## monoclinic TaNbN2 in Pm, +2% uniaxial strain along [100], other dimensions held
DFT (r2SCAN) results
average nearest-neighbor distance: 2.089 angstrom
minimum first-shell distance around Nb: 2.181 angstrom
maximum first-shell Nb–neighbour separation r_max: 2.208 angstrom

## kieserite-type MgH2SeO5 in C2/c
SevenNet-l3i5 (machine-learned potential) results
lowest q = 0 optical phonon frequency ν_opt (minus sign if imaginary): 64.60 1/cm

## CrTaO4 in I41md
mBJ results
maximum site-projected spin moment: 2.751 μ_B

## tetragonal Sr2TiSnO6 in I4/m, -1.6% uniaxial strain along [001]
rigid-ion Morse (force field) results
remark: doubtful
energy relative to the unstrained structure: 2.164 meV/atom
σ_uniaxial (tensile > 0): -3.469 GPa

## CsPbClI2 in P4/mmm
HSE06@PBE results
calculated minimum direct energy gap: 1.988 eV

## PtS2, sheet, on the lattice of PtSe2
DFT (PBE) results
VBM depth below vacuum: 6.23 eV

## tetragonal Sc2V2CoCu in P4/mmm
DFT (PBEsol) results
formation energy: 0.01 eV per atom

## tetragonal Ba2ZrTiO6 in P4mm, +2% uniaxial strain along [100], other dimensions held
DFT (LDA) results
average nearest-neighbor distance: 2.125 angstrom
minimum first-shell distance around Ti: 1.798 angstrom
maximum first-shell Ti–neighbour separation r_max: 1.972 angstrom